Simulation summary

## wurtzite AlN with 33.3% Y on the cation sublattice, (0001) film with ε_xx = ε_yy = -1% in the film plane, one Al₃₂Y₁₆N₄₈ SQS supercell, all dipoles reversed together via the layered hexagonal structure
DFT-LDA results
remark: not checked against measurements
switching barrier: 364.7 meV per formula unit
energy of the reversed state relative to the start, with the dopants left in place: 1.5 meV per formula unit

## Pca2₁ Hf₀.₂₅Zr₀.₇₅O₂ with 3.12% Ti on the cation sites, zero pressure, single Zr₂₄Hf₇TiO₆₄ SQS realization, lowest switching path found with all atoms free to move independently, 32 f.u.
DFT-LDA results
remark: not checked against measurements; its saddle is one of uniform reversal
switching barrier: 41.6 meV per formula unit